Computed values

| compound | symmetry | theory | critical temperature Tc (Coulomb pseudopotential μ* = 0.10) [K] | critical temperature Tc (Coulomb pseudopotential μ* = 0.16) [K] |
|---|---|---|---|---|
| Th2Tl | No. 140 | PBEsol with spin–orbit coupling | 0.36 | 0.00 |
| Nb3Ru5B2 | No. 127 | r2SCAN | 1.9 | 0.62 |
| Cu6AlGe | No. 25 | r2SCAN | 0.00 | 0.00 |
| NbP | P-6m2 | r2SCAN | 0.00 | 0.00 |
| divanadium carbide | No. 164 | r2SCAN | 0.00 | 0.00 |
| YNi3Al9 | No. 155 | r2SCAN | 0.00 | 0.00 |
| TaIrGa | No. 189 | PBEsol with spin–orbit coupling | 1.4 | 0.32 |
| Sc2BC2 | I4/mmm | r2SCAN | 0.25 | 0.00 |